Computed values

compound & space group & method & net moment [μB/atom] \\
\hline
Hg9Se & R-3m & r²SCAN+rVV10 & 0.00 \\